Calculated properties

Compound, Symmetry, Functional, Lowest zone-centre optic mode frequency (negative when imaginary) [cm^-1]
orthorhombic intermetallic RhCu2Al4, "Cmmm, no. 65", PET-OMat-S (machine-learned potential), 98.23